the gas-phase dissociative ionization e⁻ + RuCpMe → RuCp⁺ + CH3 + 2 e⁻ was studied in B2GP-PLYP-D3(BJ)//ωB97X-D3(BJ) (remark: not checked against measurements), where its thermochemical threshold energy at 0 K equals 8.56 eV.
Within r2SCAN+rVV10, a bilayer of WSSe (S-W-Se from the bottom) on MoSSe (S-Mo-Se from the bottom) with its upper layer shifted 5/6 of the cell's long diagonal from AbA AbA stacking (sites lettered from the bottom, anions in capitals, strained to a common lattice, AbA BcB is at 1/3) (remark: not checked against measurements) is found to have an energy relative to AbA BcB stacking of 45.16 meV per unit cell, an interlayer spacing between the facing atomic planes of 3.544 Å and an electrostatic potential step (vacuum above minus below) of 1426.4 mV.
orthorhombic CuY2Ge6 (Amm2, #38) (at the r2SCAN equilibrium geometry, lattice constants ordered b < a < c) was studied in GGA-PBEsol, where its ballistic conductance per area (across the (001) plane) equals 0.231 ×10¹⁵ S/m², its ballistic conductance per area (across the (100) plane) equals 0.349 ×10¹⁵ S/m², its ballistic conductance per area (across the (010) plane) equals 0.360 ×10¹⁵ S/m², its ballistic conductance per area (across the (110) plane) equals 0.324 ×10¹⁵ S/m², its ballistic conductance per area (across the (101) plane) equals 0.346 ×10¹⁵ S/m² and its ballistic conductance per area (across the (011) plane) equals 0.356 ×10¹⁵ S/m².
Within r2SCAN + defect scattering theory, substitutional Zn in cubic Nb (Im-3m, #229) is found to have a residual resistivity in the dilute limit of 4.30 μΩ cm per at.%.
The ligand transfer F* + Si(CH3)3(NMe2) → NMe2* + SiF(CH3)3, which hands NMe2 to a top In atom (originally bonded to 3 O and 3 F) on fluorinated bixbyite In2O3(111), with 3.4 F per nm² (1.78 nm² cell) was studied in HSE06-D3(BJ)//r2SCAN+rVV10 (remark: not checked against measurements; includes a rearrangement after desorption; the product has a lower form), where its desorption energy of the gaseous product equals -0.07 eV.
Within B2GP-PLYP-D3(BJ)//ωB97X-D3(BJ), the gas-phase dissociative electron attachment e⁻ + pyrrole → C4H4N⁻ (SMILES C1=C[N]C=C1) + H (remark: not checked against measurements) is found to have a thermochemical threshold energy at 0 K of 1.88 eV.
Within r2SCAN+rVV10, monoclinic (P21/c) ZrO2 with Al on 6.25% of the cation sites, compensating vacancies on 1.56% of the O sites and uncompensated vacancies on 3.12% of the O sites (stress-free, one quasi-random Zr30Al2O61 cell) is found to have a mean Born effective charge of Al of 3.30 e, a mean Born effective charge of Zr of 5.14 e and a mean Born effective charge of O of -2.63 e.
one H atom captured in an O vacancy in a-InGaZnO_x (In:Ga:Zn = 10:1:1) was studied in r²SCAN (remark: a learned potential made the glass; not checked against measurements; the RPA puts such levels lower in energy; leaves out sites that trap nothing; some of its traps are shallow in r2SCAN, and may ionise in a larger cell), where its standard deviation over sites of the transition level (+1/-1) equals 0.33 eV and its standard deviation over sites of the transition level (+1/-1, after any downhill hop at each charge) equals 0.29 eV.
Within ωB97M-V//ωB97X-D3(BJ), the electron-attachment-induced fragmentation of vapor-phase TiCl(NH2) into Ti(NH2)⁻ and neutral Cl (remark: not checked against measurements) is found to have a thermochemical threshold energy at 0 K of 4.36 eV.
The reaction Si-H* + SiHCl3 → Si-Cl* + SiH2Cl2 on H-terminated Si0.5Ge0.5(100)-(2×1) (one H per dimer atom) (supercell area 1.22 nm², p_gas = 10 Pa) was studied in transition-state theory on r2SCAN+rVV10 (remark: this method missed its lab check on sticking probabilities; one random arrangement of the alloy; with estimated vibrations), where its log10 of the prefactor of the reaction from the adsorbed state in s⁻¹ (250 °C) equals 12.0 and its log10 of the rate constant of the reaction from the adsorbed state in s⁻¹ (250 °C) equals -2.7.
a pair of neutral Fe and Ru atoms in vacuum (pair energy minus the sum of the isolated-atom energies, lowest state found) was studied in scalar-relativistic MP2 (remark: not checked against measurements), where its interaction energy (0.3 Å apart) equals 7449.7 eV, its interaction energy (0.35 Å apart) equals 4993.6 eV, its interaction energy (0.4 Å apart) equals 3475.5 eV, its interaction energy (0.45 Å apart) equals 2479.9 eV, its interaction energy (0.5 Å apart) equals 1817.1 eV and its interaction energy (0.6 Å apart) equals 996.3 eV.
Within HSE06 ΔSCF, an O atom (bonded to 1 H at 0.99 Å, 1 Zn at 1.99 Å and 1 Hf at 2.10 Å; bonded to the added H; 0.7 Å into the amorphous InGaZnO4 from the interface) at an O vacancy with added H (charge +3; 0.2 Å into the amorphous InGaZnO4 from the interface) in a stack of amorphous InGaZnO4 with an amorphous HfO2 overlayer (remark: atoms' shifts narrowly missed their lab check; one small model of the interface; includes a wider rearrangement of the stack; atoms move off their sites; the passivant doesn't stay bonded at the defect) is found to have a core-level O 1s binding-energy shift (relative to the mean line inside the amorphous InGaZnO4 without the defect) of 0.77 eV.
the gas-phase dissociative ionization e⁻ + BH(NEt2) → BH + NEt2⁺ (rearranged) + 2 e⁻ was studied in PBE0-D3(BJ)//ωB97X-D3(BJ) (remark: not checked against measurements), where its thermochemical threshold energy at 0 K equals 10.00 eV.
Cl substituting for Si at the Σ11 (113)[1-10] symmetric tilt grain boundary in fluorite CoSi2 (2.13 solute atoms per nm²) was studied in r2SCAN + Landauer transport (remark: this method missed its lab check on pure metals' clean boundaries; may not be converged), where its specific resistance added to the clean boundary's equals 0.17 fΩ m², its specific resistance equals 2.15 fΩ m², its mean electron reflection probability equals 63.3 % and its Landauer conductance per area equals 0.2942 ×10¹⁵ S/m².
Within optB88-vdW//rev-vdW-DF2, the RhCl(PF3)2 + Si → Rh(PF3)2 + SiCl reaction with all species adsorbed on Rh(211) (remark: this method puts whole depositions too far uphill; a bond is so stretched that an adsorbate may be little more than its pieces) is found to have a reaction energy (each species adsorbed separately) of -0.23 eV.
Within GGA-PBEsol, CrB-type SrGe (Cmcm, #63) (at the r2SCAN equilibrium geometry, lattice constants ordered c < a < b) is found to have a product ρλ of resistivity and mean free path (constant mean free path, along a) of 35.9 ×10⁻¹⁶ Ω m², a product ρλ of resistivity and mean free path (constant mean free path, along b) of 70.7 ×10⁻¹⁶ Ω m², a product ρλ of resistivity and mean free path (constant mean free path, along c) of 21.9 ×10⁻¹⁶ Ω m² and a product ρλ of resistivity and mean free path (constant mean free path, from the conductivity's mean over directions) of 34.2 ×10⁻¹⁶ Ω m².